Compound & System & Theory & Remark & Result \\
\hline
GaN with dual cation substitution by Be (12.5%) and Ti (12.5%) in the layered-hexagonal (h-BN-type) phase, layers held planar & σ = 0, single SQS configuration, Ga36Be6Ti6N48 & r2SCAN+rVV10 & not checked against measurements & unit-cell edge length a 3.262 Å; unit-cell parameter c 4.675 Å \\
Li/Hf co-doped rocksalt AlN with 8.33% Li and 16.7% Hf on the cation sites & σ = 0, single SQS configuration, Al36Hf8Li4N48 & DFT-r2SCAN & not checked against measurements & unit-cell edge length a 4.175 Å \\